an O vacancy holding one H in amorphous In-Ga-Sn oxide (In:Ga:Sn = 1:1:1) (mean over sites) was studied in r²SCAN (remark: a learned potential made the glass; not checked against measurements), where its insertion energy per H into the vacancy from H2 gas, empty charge state 0, filled charge state +1, E_F = CBM (negative means favourable) equals -0.50 eV and its insertion energy per H into the vacancy from H2 gas, empty charge state +2, filled charge state +1, E_F = CBM (negative means favourable) equals 0.05 eV.